Relaxed structures from a DFT study of Zn on Hf's site near the interface of amorphous HfO2 on amorphous InGaZn4O7

They can include metastable forms and reference structures, such as a clean host or a free molecule. Learned potentials proposed many of the starting structures, and made any amorphous part.

A periodic cell (Ga11Hf39In11O157Zn45, charge +3, net moment 1 μB), relaxed in r2SCAN:
263
Lattice="11 0 0 0 11 0 0 0 26.5684" pbc="T T T"
O 4.511 8.631 0.297
O 3 6.566 0.644
O -0.001 7.18 0.58
O 9.599 9.515 0.849
In 1.395 2.56 0.858
Zn 0.058 10.81 0.99
O 6.608 8.711 1.147
Zn 7.382 6.938 1.165
O 1.884 10.02 1.195
Zn 5.934 1.759 1.291
O 6.133 5.463 1.367
O 1.34 4.535 1.462
Zn 2.826 8.387 1.489
In 7.786 10.444 1.495
O 5.198 10.982 1.581
Zn 3.309 0.08 2.046
O 10.831 1.565 2.009
Zn 4.398 6.034 2.002
O 7.805 1.418 2.114
Zn 10.146 7.938 2.195
O 2.592 1.839 2.446
O 5.378 3.115 2.532
Ga 9.256 2.321 2.744
O 8.841 4.089 2.685
Zn 6.873 4.259 2.738
Zn 5.417 9.113 2.727
O 8.422 7.235 2.784
O 4.113 7.762 2.941
Zn 1.448 5.169 3.236
O 3.453 5.357 3.623
O 7.022 9.985 3.583
Zn 0.948 1.822 3.703
In 3.701 3.181 3.718
O 0.081 6.484 3.666
O 10.239 9.16 3.896
O 3.974 10.526 3.924
In 9.005 5.688 4.132
Zn 5.747 0.276 4.384
O 1.673 3.504 4.42
O 9.897 1.848 4.489
Zn 8.192 8.741 4.521
O 7.034 4.86 4.618
O 2.138 8.346 4.584
Ga 3.54 6.979 4.68
Zn 10.122 10.926 4.71
Ga 0.361 7.935 4.78
O 4.99 2.06 5.029
O 1.262 0.297 5.063
Ga 2.724 10.02 5.132
Zn 6.338 3.351 5.524
O 8.234 7.185 5.662
O 5.02 7.377 5.716
Zn 1.008 4.678 5.899
O 10.007 4.948 5.868
Zn 9.535 3.049 6.094
Zn 6.489 6.138 6.105
O 8.854 10.348 6.076
O 2.372 6.087 6.232
O 5.98 10.844 6.37
Ga 1.167 1.355 6.614
O 0.057 7.914 6.585
O 7.743 2.406 6.722
Zn 4.661 1.309 6.783
Zn 5.338 8.976 6.754
Ga 7.67 0.49 6.918
O 0.438 2.996 6.912
O 5.324 4.502 6.891
O 3.29 9.515 6.853
In 9.424 6.566 7.336
O 2.831 1.147 7.382
Zn 10.182 9.56 7.364
Zn 3.68 5.294 7.49
Zn 1.953 7.666 7.546
O 0.06 0.31 7.666
O 7.584 5.548 7.995
In 6.558 3.675 8.443
O 6.325 8.351 8.373
Ga 2.65 10.475 8.428
O 5.205 2.033 8.52
O 7.688 0.275 8.732
Zn 0.612 3.888 8.706
O 10.671 5.579 8.729
O 9.381 8.393 8.747
O 3.46 6.92 8.829
O 1.44 9.114 8.811
O 2.58 4.164 8.895
Zn 3.296 2.375 9.202
Ga 0.204 0.933 9.404
Zn 4.606 8.373 9.457
Zn 5.751 0.538 9.596
In 6.707 6.491 9.647
O 4.175 10.271 9.575
O 2.013 0.801 9.8
O 10.636 2.6 9.797
In 7.707 9.359 9.799
O 5.318 4.916 10.053
In 10.932 8.941 10.289
Zn 8.27 1.369 10.409
O 7.346 3.128 10.42
In 3.264 5.553 10.44
O 10.092 10.879 10.366
Ga 10.275 5.923 10.465
O 8.42 6.135 10.889
O 5.995 8.053 10.898
O 6.901 0.001 11.08
O 4.036 2.099 11.073
O 0.543 7.118 11.063
Zn 5.558 3.367 11.375
In 3.273 0.001 11.462
O 8.934 8.876 11.502
Zn 8.412 4.277 11.631
O 10.417 4.555 11.719
Zn 10.758 2.625 11.753
O 1.576 9.806 11.922
O 2.285 4.64 12.091
O 3.707 6.92 12.12
Zn 2.04 7.962 12.18
Zn 9.436 10.631 12.238
O 9.085 1.599 12.283
Zn 2.685 2.735 12.319
Zn 8.31 7.396 12.552
Ga 5.143 8.002 12.633
O 4.685 9.859 12.637
O 1.029 1.825 12.945
Zn 6.442 10.788 12.928
Zn 0.533 5.46 13.08
O 5.161 4.033 13.187
O 6.557 7.061 13.43
O 3.66 0.899 13.51
O 8.195 4.116 13.565
Zn 3.528 5.179 13.563
Zn 1.052 10.841 13.689
O 6.552 1.622 13.774
Ga 8.289 2.285 13.844
O 1.386 7.117 13.786
O 9.565 6.661 13.879
O 10.211 9.974 13.879
Zn 6.516 5.123 13.958
O 3.006 3.061 14.322
Zn 10.746 8.13 14.335
O 7.156 9.613 14.309
O 10.947 4.251 14.645
Hf 4.883 2.28 14.724
O 4.525 8.206 14.692
Zn 4.11 10.226 14.687
O 2.202 9.706 14.886
Hf 1.147 2.666 14.976
O 9.313 1.532 15.176
Hf 9.305 5.264 15.347
O 3.121 5.707 15.401
Hf 2.572 7.679 15.426
Hf 8.757 10.335 15.381
Hf 6.531 7.846 15.538
O 0.971 0.841 15.585
O 7.28 5.902 15.622
O 4.803 0.67 15.996
O 5.139 3.759 16.057
O 8.479 8.35 16.12
O 8.214 3.782 16.244
O 0.658 7.928 16.164
O 7.582 0.454 16.615
O 10.268 9.996 16.623
O 1.891 3.288 16.776
Hf 1.327 10.261 16.862
O 5.378 6.559 17.02
O 5.869 9.099 17.015
Hf 3.413 4.631 17.129
O 9.833 6.027 17.138
Hf 8.778 2.09 17.203
O 2.918 8.765 17.177
Hf 6.631 4.738 17.393
Hf 10.105 8.037 17.467
Hf 5.863 0.055 17.686
O 1.955 0.688 18.075
O 10.292 3.519 18.062
Hf 4.467 7.923 18.203
O 10.149 1.032 18.324
O 7.27 2.832 18.325
O 2.963 6.222 18.286
Hf 0.934 2.295 18.524
O 4.913 4.261 18.512
O 0.354 9.384 18.647
O 7.717 5.818 18.77
O 8.778 8.655 18.939
O 4.717 9.882 18.974
O 7.447 0.218 19.097
O 5.103 1.49 19.237
O 2.342 3.791 19.215
Hf 9.611 5.109 19.193
O 0.296 6.835 19.346
Hf 9.363 10.599 19.592
O 5.669 7.406 19.82
Hf 4.199 3.226 20.101
Hf 1.878 5.678 20.072
Hf 7.23 1.998 20.286
Hf 7.691 7.645 20.29
O 8.668 3.63 20.375
Hf 1.087 8.758 20.364
O 0.652 1.992 20.53
O 2.803 7.585 20.547
O 2.411 10.3 20.582
Hf 4.357 10.964 20.57
O 10.984 4.663 20.753
O 8.982 1.122 20.865
O 9.009 6.372 20.983
O 5.927 3.408 21.117
O 10.896 10.339 21.069
O 3.339 1.663 21.218
O 3.625 5.048 21.164
O 8.369 9.498 21.32
O 6.179 0.549 21.5
Hf 10.029 2.735 21.572
Hf 4.717 7.362 21.641
Hf 1.585 0.693 21.853
O 4.769 9.42 21.854
O 10.981 8.007 22.096
O 6.747 7.925 22.155
O 1.442 5.999 22.309
Hf 10.295 5.896 22.472
O 7.923 2.553 22.725
O 5.745 5.87 22.684
Hf 6.64 9.963 22.711
Hf 9.926 9.839 22.867
O 10.848 1.195 22.959
Hf 6.556 4.062 22.956
O 1.836 3.373 23.053
Hf 3.065 4.809 23.149
O 1.674 9.768 23.06
O 10.357 3.943 23.21
O 3.58 7.269 23.335
O 8.296 5.437 23.53
Hf 1.565 7.762 23.503
O 4.666 3.53 23.637
O 8.317 10.849 23.591
O 2.311 1.059 23.812
O 8.854 8.243 23.805
O 5.756 0.774 23.851
Hf 7.116 7.092 24.131
Hf 0.604 2.512 24.47
O 0.018 6.729 24.524
O 5.998 8.863 24.471
Hf 7.77 1.465 24.625
Hf 3.998 1.93 24.798
O 10.83 9.642 24.766
Zn 9.158 4.122 24.871
O 2.55 5.727 24.903
O 7.183 3.547 25.017
O 9.528 2.164 25.144
Hf 1.909 10.472 25.096
O 5.63 6.118 25.297
O 2.277 8.461 25.299
Hf 3.992 7.245 25.465
O 3.781 0.09 25.657
O 2.453 2.921 25.657
O 0.032 4.126 25.748
Hf 9.856 8.105 25.674
O 0.788 0.933 26.035
O 8.178 7.022 25.959
Zn 5.507 10.098 26.076
O 7.072 0.311 26.185
O 5.213 2.646 26.289
Zn 5.913 4.44 26.272
Hf 1.133 5.698 26.397

A periodic cell (Ga11Hf39In11O157Zn45, charge +2), relaxed in r2SCAN:
263
Lattice="11 0 0 0 11 0 0 0 26.5684" pbc="T T T"
O 4.395 8.608 0.372
O 10.998 7.165 0.554
O 3.026 6.607 0.661
O 9.69 9.525 0.836
In 1.484 2.542 0.852
Zn 0.15 10.803 1.028
Zn 7.383 7.031 1.142
O 6.718 8.831 1.088
Zn 5.922 1.75 1.343
O 6.18 5.51 1.336
O 1.408 4.539 1.436
Zn 2.816 8.372 1.545
In 7.909 10.477 1.528
O 1.833 9.965 1.593
O 5.188 10.972 1.649
O 10.894 1.598 2.008
Zn 4.446 6.068 1.997
O 7.858 1.447 2.125
Zn 3.331 0.062 2.174
Zn 10.178 7.955 2.173
O 2.645 1.861 2.47
O 5.452 3.15 2.588
Ga 9.314 2.35 2.737
O 8.9 4.119 2.671
Zn 6.933 4.314 2.707
Zn 5.506 9.126 2.659
O 8.45 7.244 2.77
O 4.212 7.78 2.981
Zn 1.485 5.176 3.215
O 3.481 5.382 3.611
O 0.117 6.495 3.645
O 7.079 10.002 3.607
Zn 0.994 1.831 3.715
In 3.751 3.208 3.73
O 10.255 9.161 3.905
O 3.996 10.556 4.032
In 9.053 5.707 4.122
Zn 5.782 0.265 4.39
O 1.711 3.526 4.416
O 9.936 1.86 4.485
Zn 8.229 8.754 4.537
O 7.088 4.862 4.614
O 2.177 8.336 4.593
Ga 3.593 6.988 4.686
Zn 10.154 10.933 4.718
Ga 0.395 7.941 4.768
O 5.022 2.063 5.041
O 1.269 0.293 5.084
Ga 2.729 10.01 5.178
Zn 6.382 3.342 5.497
O 8.265 7.184 5.658
O 5.053 7.355 5.757
Zn 1.048 4.682 5.902
O 10.046 4.955 5.859
Zn 9.568 3.056 6.09
Zn 6.532 6.123 6.109
O 8.893 10.352 6.09
O 2.407 6.085 6.237
O 6.009 10.84 6.387
Ga 1.183 1.348 6.637
O 0.085 7.914 6.575
O 7.777 2.404 6.72
Zn 4.674 1.295 6.776
Zn 5.366 8.978 6.753
Ga 7.699 0.486 6.928
O 0.466 2.997 6.909
O 5.357 4.498 6.874
O 3.295 9.477 6.891
In 9.464 6.566 7.333
O 2.85 1.121 7.394
Zn 10.22 9.556 7.382
Zn 3.718 5.295 7.493
Zn 1.992 7.667 7.548
O 0.074 0.314 7.689
O 7.619 5.531 7.963
In 6.583 3.654 8.428
O 6.354 8.345 8.359
O 5.224 2.021 8.509
Ga 2.664 10.458 8.462
O 7.711 0.27 8.741
Zn 0.641 3.88 8.71
O 10.693 5.567 8.729
O 3.479 6.903 8.839
O 9.404 8.382 8.751
O 1.437 9.104 8.819
O 2.607 4.15 8.875
Zn 3.312 2.361 9.208
Ga 0.23 0.925 9.432
Zn 4.633 8.356 9.448
Zn 5.757 0.534 9.602
In 6.735 6.467 9.611
O 4.195 10.252 9.591
O 2.037 0.781 9.822
O 10.671 2.598 9.806
In 7.72 9.346 9.799
O 5.34 4.9 10.021
In 10.949 8.934 10.316
Zn 8.272 1.359 10.419
O 7.364 3.122 10.406
In 3.281 5.516 10.445
O 10.105 10.872 10.379
Ga 10.287 5.912 10.463
O 8.431 6.124 10.872
O 6.036 8.004 10.866
O 4.061 2.107 11.05
O 0.549 7.103 11.075
O 6.903 10.986 11.081
Zn 5.572 3.364 11.363
O 8.942 8.867 11.507
In 3.317 10.988 11.505
Zn 8.415 4.271 11.633
O 10.414 4.548 11.719
Zn 10.766 2.626 11.765
O 1.586 9.792 11.925
O 2.283 4.592 12.072
O 3.705 6.889 12.105
Zn 2.058 7.95 12.186
Zn 9.427 10.631 12.241
O 9.079 1.597 12.285
Zn 2.736 2.673 12.397
Zn 8.3 7.379 12.543
Ga 5.162 7.951 12.578
O 4.709 9.758 12.595
Zn 6.399 10.788 12.928
O 1.012 1.824 12.97
Zn 0.542 5.453 13.07
O 5.135 4.018 13.165
O 6.544 7.028 13.421
O 3.667 0.931 13.458
O 8.178 4.106 13.558
Zn 3.478 5.139 13.602
Zn 1.06 10.866 13.681
O 6.531 1.624 13.764
O 1.382 7.113 13.792
Ga 8.269 2.275 13.854
O 9.561 6.643 13.858
O 10.219 9.977 13.877
Zn 6.482 5.086 13.969
Zn 10.729 8.12 14.315
O 7.15 9.592 14.272
O 2.949 3.2 14.377
O 10.933 4.262 14.637
Zn 4.084 10.255 14.572
Hf 4.809 2.251 14.676
O 4.507 8.215 14.711
O 2.195 9.726 14.879
Hf 1.128 2.686 14.985
O 9.328 1.528 15.165
Hf 9.28 5.251 15.335
Hf 8.737 10.334 15.341
O 3.109 5.754 15.437
Hf 2.572 7.712 15.428
Hf 6.513 7.835 15.52
O 0.977 0.842 15.596
O 7.264 5.883 15.61
O 4.758 0.668 15.978
O 5.096 3.748 16.043
O 8.492 8.33 16.046
O 8.209 3.747 16.228
O 0.629 8.009 16.152
O 7.519 0.482 16.494
O 10.202 10.035 16.658
O 1.845 3.3 16.807
Hf 1.286 10.265 16.859
O 5.379 6.565 17.011
O 5.88 9.1 16.988
Hf 3.394 4.629 17.123
O 9.831 6.017 17.118
Hf 8.734 2.049 17.208
O 2.888 8.761 17.198
Hf 6.612 4.705 17.377
Hf 10.06 8.02 17.449
Hf 5.849 0.061 17.627
O 1.938 0.682 18.075
O 10.257 3.514 18.083
Hf 4.471 7.918 18.19
O 10.177 1.046 18.298
O 7.243 2.836 18.315
O 2.978 6.223 18.317
Hf 0.918 2.306 18.525
O 4.895 4.268 18.509
O 7.695 5.764 18.737
O 0.255 9.384 18.676
O 8.659 8.629 18.823
O 4.72 9.88 18.931
O 7.526 0.266 18.953
O 5.098 1.494 19.187
O 2.317 3.806 19.23
Hf 9.563 5.096 19.204
O 0.285 6.829 19.349
Hf 9.381 10.543 19.539
O 5.661 7.466 19.842
Hf 4.188 3.245 20.102
Hf 1.859 5.683 20.086
Hf 7.202 1.94 20.268
Hf 7.685 7.729 20.336
O 8.632 3.6 20.372
Hf 1.073 8.771 20.38
O 0.618 2.006 20.529
O 2.377 10.323 20.499
Hf 4.324 10.985 20.493
O 2.779 7.582 20.587
O 8.972 1.078 20.843
O 10.927 4.669 20.781
O 8.955 6.385 20.99
O 5.905 3.351 21.138
O 10.929 10.377 21.079
O 3.313 1.673 21.161
O 3.603 5.016 21.203
O 8.583 9.389 21.175
O 6.173 0.418 21.357
Hf 9.986 2.72 21.58
Hf 4.705 7.431 21.653
Hf 1.566 0.697 21.826
O 4.555 9.487 21.925
O 10.98 8.012 22.087
O 6.68 8.177 22.223
O 1.408 5.979 22.318
Hf 10.252 5.907 22.476
O 5.89 5.938 22.563
O 7.91 2.542 22.716
Hf 9.812 9.859 22.8
Hf 6.229 10.18 22.939
O 10.826 1.168 22.97
O 1.724 3.354 23.013
Hf 6.527 4.062 22.963
O 1.757 9.749 22.991
O 10.305 3.933 23.226
Hf 2.991 4.771 23.173
O 3.569 7.207 23.314
O 8.293 5.46 23.55
Hf 1.556 7.759 23.477
O 8.142 10.796 23.54
O 4.624 3.576 23.66
O 2.352 1.076 23.767
O 8.862 8.215 23.773
O 5.698 0.874 24.006
Hf 7.108 7.123 24.073
Hf 0.558 2.492 24.49
O 0.015 6.722 24.511
Hf 7.711 1.452 24.645
O 5.72 8.789 24.607
O 10.831 9.631 24.672
Hf 4.068 1.884 24.872
Zn 9.109 4.096 24.88
O 2.558 5.741 24.925
O 7.16 3.529 24.993
Hf 1.904 10.477 24.976
O 9.504 2.115 25.151
O 5.624 6.09 25.226
O 2.26 8.473 25.268
Hf 4.035 7.306 25.423
O 2.391 2.941 25.599
Hf 9.872 8.117 25.637
O 3.702 0.06 25.735
O 10.975 4.133 25.756
O 8.155 7.096 25.929
O 0.82 0.884 26.041
O 7.07 0.297 26.254
Zn 5.892 4.435 26.252
Zn 5.497 10.05 26.329
O 5.112 2.672 26.4
Hf 1.116 5.679 26.366

A periodic cell (Ga11Hf39In11O157Zn45, charge +1, net moment 1 μB), relaxed in r2SCAN:
263
Lattice="11 0 0 0 11 0 0 0 26.5684" pbc="T T T"
O 5.178 8.708 0.279
O 3.099 6.799 0.579
O 0.056 7.221 0.599
In 1.436 2.598 0.819
O 9.509 9.495 0.883
Zn 10.942 10.854 0.935
O 6.246 8.462 1.047
Zn 6.105 1.695 1.14
Zn 7.405 6.66 1.124
O 1.809 10.013 1.079
Zn 3.425 0.198 1.399
O 1.541 4.591 1.39
O 6.043 5.31 1.387
Zn 2.659 8.433 1.622
In 7.627 10.335 1.59
O 5.28 0.021 1.957
O 10.875 1.59 1.995
Zn 4.408 6.155 1.955
O 7.85 1.328 2.211
Zn 10.089 7.951 2.212
O 2.659 1.794 2.358
O 8.443 7.057 2.648
O 5.472 2.802 2.723
O 8.838 4.026 2.695
Ga 9.285 2.269 2.774
Zn 6.855 4.132 2.758
O 4.056 7.869 2.892
Zn 1.385 5.204 3.166
Zn 5.282 9.251 3.349
O 3.432 5.433 3.545
O 7.125 9.688 3.516
In 3.646 3.306 3.613
Zn 5.3 0.963 3.722
Zn 1.031 1.74 3.653
O 0.067 6.491 3.666
O 10.229 9.139 3.923
In 8.972 5.654 4.114
O 1.615 3.529 4.286
O 4.128 10.519 4.342
O 9.943 1.82 4.51
O 7 4.851 4.603
O 2.116 8.374 4.556
Ga 3.487 6.988 4.68
Zn 8.236 8.796 4.731
Zn 10.131 10.911 4.735
Ga 0.351 7.924 4.796
O 1.258 0.285 5.082
O 4.736 2.284 5.155
Ga 2.694 10.008 5.254
Zn 6.254 3.393 5.572
O 5.042 7.469 5.56
O 8.246 7.143 5.684
Zn 1.019 4.66 5.836
O 10.018 4.93 5.842
Zn 6.464 6.184 6.041
Zn 9.535 3.035 6.08
O 8.872 10.314 6.113
O 2.397 6.073 6.177
O 5.992 10.829 6.48
Ga 1.164 1.343 6.638
O 0.072 7.897 6.602
Zn 4.645 1.176 6.721
O 7.732 2.404 6.695
Zn 5.34 9.021 6.693
Ga 7.653 0.48 6.918
O 0.485 3.01 6.883
O 5.379 4.651 6.937
O 3.202 9.373 6.955
In 9.454 6.529 7.346
O 2.822 1.045 7.384
Zn 10.225 9.553 7.442
Zn 3.665 5.288 7.503
Zn 1.951 7.684 7.582
O 0.012 0.352 7.684
O 7.71 5.453 8.053
O 6.325 8.287 8.299
In 6.579 3.651 8.438
O 5.21 2.032 8.459
Ga 2.63 10.438 8.5
O 7.734 0.277 8.745
Zn 0.647 3.882 8.695
O 10.747 5.594 8.733
O 3.415 6.907 8.837
O 9.368 8.367 8.772
O 1.333 9.139 8.836
O 2.612 4.144 8.866
Zn 3.322 2.348 9.186
Ga 0.222 0.933 9.436
Zn 4.629 8.342 9.394
Zn 5.745 0.541 9.552
In 6.754 6.453 9.598
O 4.181 10.238 9.59
O 2.029 0.792 9.828
O 10.684 2.616 9.804
In 7.679 9.346 9.785
O 5.338 4.91 10.039
Zn 8.254 1.352 10.427
O 7.357 3.121 10.424
In 3.286 5.511 10.449
In 10.899 8.946 10.369
O 10.097 10.901 10.402
Ga 10.29 5.913 10.463
O 6.049 8.009 10.821
O 8.442 6.134 10.894
O 4.06 2.116 11.03
O 0.523 7.116 11.113
O 6.866 10.997 11.069
Zn 5.567 3.358 11.368
In 3.341 0.002 11.522
O 8.911 8.897 11.511
Zn 8.417 4.273 11.636
O 10.418 4.553 11.725
Zn 10.773 2.632 11.765
O 1.595 9.813 11.929
O 2.285 4.61 12.079
O 3.716 6.904 12.084
Zn 2.078 7.975 12.17
O 9.075 1.62 12.294
Zn 9.397 10.655 12.256
Zn 2.739 2.682 12.394
Zn 8.31 7.392 12.546
Ga 5.179 7.962 12.53
O 4.708 9.745 12.589
Zn 6.375 10.8 12.928
O 1.017 1.843 12.984
Zn 0.564 5.475 13.056
O 5.145 4.028 13.17
O 6.542 7.045 13.405
O 3.725 0.961 13.452
O 8.189 4.127 13.57
Zn 3.485 5.143 13.611
Zn 1.057 10.889 13.685
O 6.546 1.633 13.777
O 1.402 7.138 13.78
Ga 8.276 2.295 13.868
O 9.56 6.687 13.88
O 10.218 9.998 13.874
Zn 6.488 5.104 13.969
Zn 10.758 8.147 14.313
O 7.166 9.606 14.27
O 2.959 3.23 14.398
O 10.951 4.3 14.64
Zn 4.082 10.28 14.591
Hf 4.812 2.259 14.669
O 4.518 8.231 14.745
O 2.188 9.755 14.889
Hf 1.144 2.718 14.991
O 9.337 1.557 15.182
Hf 9.295 5.277 15.336
O 3.12 5.778 15.443
Hf 2.584 7.738 15.413
Hf 8.746 10.352 15.353
Hf 6.509 7.865 15.504
O 0.99 0.887 15.623
O 7.275 5.916 15.602
O 4.761 0.707 16.013
O 5.127 3.785 16.047
O 8.472 8.371 16.101
O 8.223 3.781 16.246
O 0.643 7.987 16.153
O 7.52 0.508 16.493
O 10.235 10.04 16.631
O 1.859 3.33 16.825
Hf 1.31 10.295 16.863
O 5.394 6.577 17.014
O 5.892 9.12 17.001
Hf 3.416 4.648 17.113
O 9.83 6.048 17.125
Hf 8.746 2.067 17.22
O 2.898 8.775 17.197
Hf 6.621 4.745 17.369
Hf 10.081 8.062 17.434
Hf 5.851 0.089 17.635
O 1.966 0.689 18.109
O 10.276 3.534 18.095
Hf 4.483 7.944 18.17
O 10.188 1.055 18.295
O 7.272 2.904 18.335
O 2.993 6.23 18.335
Hf 0.938 2.308 18.522
O 4.914 4.289 18.513
O 0.323 9.398 18.649
O 7.714 5.852 18.763
O 7.549 0.335 18.941
O 8.757 8.681 18.917
O 4.726 9.896 18.943
O 5.101 1.507 19.189
Hf 9.598 5.12 19.188
O 2.338 3.798 19.252
O 0.308 6.836 19.357
Hf 9.389 10.617 19.559
O 5.652 7.427 19.814
Hf 4.211 3.233 20.088
Hf 1.884 5.682 20.084
Hf 7.236 2.011 20.264
Hf 7.687 7.662 20.263
O 8.653 3.662 20.413
Hf 1.063 8.762 20.367
O 0.643 1.993 20.537
Hf 4.353 10.973 20.532
O 2.758 7.576 20.643
O 2.401 10.292 20.618
O 8.995 1.138 20.834
O 10.96 4.675 20.768
O 9.002 6.401 20.966
O 5.917 3.377 21.141
O 10.886 10.343 21.059
O 3.351 1.665 21.188
O 3.618 5.019 21.209
O 6.222 0.47 21.319
O 8.394 9.534 21.301
Hf 10.023 2.74 21.576
Hf 4.742 7.377 21.649
Hf 1.597 0.72 21.861
O 4.734 9.439 21.86
O 6.759 7.996 22.137
O 10.968 7.968 22.087
O 1.417 5.941 22.361
Hf 10.262 5.886 22.458
Hf 6.635 10.06 22.618
O 7.914 2.513 22.721
O 5.835 5.891 22.651
Hf 9.963 9.853 22.881
O 10.859 1.162 22.983
O 1.799 3.238 22.969
Hf 6.583 4.046 22.985
O 1.463 9.76 23.064
O 10.346 3.934 23.228
Hf 2.994 4.707 23.15
O 3.585 7.207 23.3
O 8.332 5.469 23.508
Hf 1.588 7.738 23.464
O 8.3 10.826 23.608
O 4.658 3.537 23.656
O 2.449 0.919 23.805
O 8.879 8.247 23.831
O 5.718 0.705 24.017
Hf 7.148 7.078 24.067
O 5.771 8.698 24.437
Hf 0.542 2.53 24.487
Hf 7.78 1.48 24.643
O 0.086 6.787 24.568
Hf 4.062 1.902 24.799
Zn 9.143 4.138 24.923
O 2.638 5.728 24.916
O 10.789 9.701 24.884
O 7.166 3.535 24.992
Hf 1.829 10.471 25.102
O 9.533 2.132 25.158
O 2.434 8.531 25.203
O 5.669 6.075 25.285
Hf 4.103 7.282 25.352
O 2.397 2.934 25.542
Zn 5.542 10.366 25.554
Hf 9.851 8.127 25.72
O 0.024 4.192 25.773
O 3.688 0.113 25.932
O 0.775 0.976 26.039
O 8.133 7.086 25.972
Zn 5.829 4.345 26.223
O 7.12 0.312 26.309
O 5.037 2.594 26.394
Hf 1.183 5.751 26.35
